First-principles data

atomic H adsorbed on fluorinated anatase TiO2(101), with 5.2 terminal F and 5.2 bridging F per nm², θ = 0.86 nm⁻² by r²SCAN+rVV10 (remark: a self-trapped state could be lower; the gap nearly closes, so it's sensitive to the cell and method) -> deformation energy of the surface 1.70 eV, interaction energy of the deformed adsorbate and surface -3.93 eV, nonlocal dispersion term of the adsorption energy -0.01 eV, zero-point energy change on adsorption 0.32 eV, highest harmonic wavenumber of the adsorbate 3510 cm-1
cleavage by aqueous H3PO4 of the Nb–N bond in a NbO(OH)2-NHNbO(OH)2 cluster modeling the oxidized surface of niobium nitride, 3 additional explicit water molecules, 1 M etchant, pathway in which the metal first binds the incoming group by ωB97M-V/C-PCM//B3LYP-D4 (remark: this method missed its lab check; another path, with a much lower barrier, may be taken instead; the metal has fewer neighbors than in many solids, so may react far more easily than its film; the metal may hold too few waters; ωB97M-V's barriers on metals are below measured ones; forms with a further bridge, which can be much lower, were left out) -> Gibbs energy barrier at 25 °C (largest rise from the reactants or any minimum reached first) 26.4 kJ/mol, log10 of the Eyring rate per bond in s⁻¹ (25 °C, 1 mol/L of etchant) 8.2
clean TiN(100), bis(tert-butylimido)bis(dimethylamido)molybdenum adsorbed on a full inhibitor layer of 3-hexyne (bound by hexyne → C6H9* + ½ H2; 2.8 per nm²), less one molecule per cell,, 1.78 nm² supercell, gas pressure 10 Pa by transition-state theory on optB88-vdW//r²SCAN+rVV10 (remark: not checked against measurements; with estimated vibrations) -> log10 of the equilibrium fractional coverage by the intact molecule, ignoring reactions (250 °C) -4.0
gas-phase silylation reaction MoF5 + SiH4 → Mo(SiH3)F4 + HF by transition-state theory with Eckart tunneling on PW6B95-D3(BJ)//ωB97X-D3(BJ) (remark: not checked against measurements) -> log10 of the rate constant in cm³ molecule⁻¹ s⁻¹ (100 °C, high-pressure limit) -32.0, log10 of the rate constant in cm³ molecule⁻¹ s⁻¹ (200 °C, high-pressure limit) -28.0, log10 of the rate constant in cm³ molecule⁻¹ s⁻¹ (300 °C, high-pressure limit) -25.4, log10 of the rate constant in cm³ molecule⁻¹ s⁻¹ (400 °C, high-pressure limit) -23.5
Mo(110), with half a layer of O in threefold hollows (2×1), Si atom (in C3H9Si; bonded to 3 C, and to O of the surface) of reacted SiMe3Cl (split into C3H9Si (on O) and Cl (on Mo)), coverage 0.89 per nm² by r²SCAN ΔSCF on r²SCAN+rVV10 geometries (remark: its lab check passed, but had no case like this; other products may be lower) -> core-level Si 2p3/2 binding energy (from the Fermi level, calibrated to one measured line) 100.83 eV
polar Pca2₁ phase of Hf0.5Zr0.5O2 with 6.25 cat.% V and N on 3.12% of anion sites, cell and ions relaxed to zero stress, single Hf15Zr15V2O62N2 SQS cell by r²SCAN -> mean static permittivity (at fixed strain) 25.7, static permittivity along the long axis a (at fixed strain) 21.6, static permittivity along b (at fixed strain) 27.6, static permittivity along the polar axis c (at fixed strain) 27.9
aqueous conversion of [Zn(C2H5O7P2)(H2O)4]⁻ (octahedral, singlet, ligand bound by 2 phosphoryl O, protonated at alcohol O and phosphoryl O) to [Zn(C2H5O7P2)(H2O)3]⁻ (trigonal bipyramidal, singlet, ligand bound by 2 phosphoryl O, protonated at alcohol O and phosphoryl O), balanced by liquid water; ligand, in any protonation state: 1-hydroxyethane-1,1-diphosphonate by ωB97M-V/SMD//B3LYP-D4 with no outer waters (remark: not checked against measurements) -> standard Gibbs energy change at 25 °C 7.9 kJ/mol
tetragonal tungsten disilicide (space group I4/mmm, no. 139), freestanding 0.68 nm (110) film, slab of 3 atomic layers, ordered O adlayer (5.6 atoms/nm²) on the top surface by r²SCAN -> height of O above the film's highest atom 1.10 Å, shortest distance from adsorbed O to Si 1.84 Å, shortest distance from adsorbed O to W 2.12 Å
surface reaction Mo(HI)NI(ads) → MoNI(ads) + HI(ads) on Mo/N-terminated β-Mo2N(001) by harmonic transition-state theory on optB88-vdW//rev-vdW-DF2 (remark: the same calculation in rev-vdW-DF2 missed its lab check on barriers; no saddle, and the path may rise further; a reactant or product has no intact minimum) -> log10 of the backward rate constant in s⁻¹ (300 °C, per site at unit coverages) 9.2
gas-phase protolysis Ni(acac)2 + CH3OH → Ni(CH3O)(acac) + Hacac, Hacac: acetylacetone (enol), acac: acetylacetonate by ωB97M-V//ωB97X-D3(BJ) (remark: this method missed its lab check on transition metals' reaction enthalpies; a ground state's spin is unsure) -> reaction enthalpy at 298 K 105.5 kJ/mol, Gibbs energy of reaction at 100 °C and 1 bar 95.0 kJ/mol, Gibbs energy of reaction at 200 °C and 1 bar 92.2 kJ/mol, Gibbs energy of reaction at 300 °C and 1 bar 89.3 kJ/mol, Gibbs energy of reaction at 400 °C and 1 bar 86.5 kJ/mol
delta-ZnCl2 (100), ligand transfer Cl* + Al(CH3)3 → CH3* + AlCl(CH3)2, which hands CH3 to a top Zn atom (originally bonded to 4 Cl), lateral cell area of 1.82 nm² by transition-state theory on rev-vdW-DF2//r²SCAN+rVV10 (remark: r2SCAN+rVV10 missed its lab check on barriers; the products lie above the transition state) -> log10 of the rate of crossing the barrier in s⁻¹ (from the gas at 1 Torr, per free site, 150 °C) -1.2, log10 of the rate of crossing the barrier in s⁻¹ (from the gas at 1 Torr, per free site, 250 °C) -1.1, log10 of the rate of crossing the barrier in s⁻¹ (from the gas at 1 Torr, per free site, 350 °C) -1.0, log10 of the rate constant of crossing the barrier in s⁻¹ (from the adsorbed state, 150 °C) 6.3, log10 of the rate constant of crossing the barrier in s⁻¹ (from the adsorbed state, 250 °C) 7.2, log10 of the rate constant of crossing the barrier in s⁻¹ (from the adsorbed state, 350 °C) 7.9
AlMe2Cl adsorbed on bare tetragonal SrTiO3(001), SrO-ended, coverage 0.83 per nm², intact by RPBE-D3//r²SCAN+rVV10 (remark: not checked against measurements; the real surface's reconstruction is left out) -> adsorption energy (against half a free [AlMe2Cl]2 molecule) -2.76 eV